Calculations on RuCo5Cu in P-6m2 with PBE yield an a of 2.556 Å, a c-axis lattice parameter of 28.54 Å, a ρ_calc of 9.450 g/cm^3, an average nearest-neighbor distance of 2.487 Å, a d_min(Co–first shell) of 2.434 Å and a distance from cobalt to the furthest atom in its first coordination sphere of 2.572 Å.